Computed values

monoclinic Cd1 S4 Se2 Zn5 [Pm, #6], bromine replacing selenium (site 1 of 2), substituted fraction x = 1/4 by HSE06 -> computed max. energy gap near EF 2.407 eV, computed electronic gap between occupied and empty levels 0.000 eV
CaZnGe [P63/mmc] by r²SCAN -> a 4.256 Å, c-axis length 8.271 Å